Calculated properties

Task: estimate the PBEsol result for the band of the O-H stretch of hydrogen-bonded OH bonded to Si (the lower in wavenumber of 2 such; one mode per cell) at the reacting site before the step (O)2Hf(NEtMe)2* + H2O → (O)2Hf(NEtMe)(OH)* + HNEtMe (earlier: Hf(NEtMe)4 binds at O-H and loses NEtMe as HNEtMe, then the grafted group loses NEtMe as HNEtMe to another O-H) on OH-terminated amorphous SiO₂ (4.1 OH nm⁻²) (cell area 1.5 nm²) (remark: such values missed their lab check in r2SCAN+rVV10; one small patch, and a learned potential made the glass).
Answer: harmonic frequency 3228 1/cm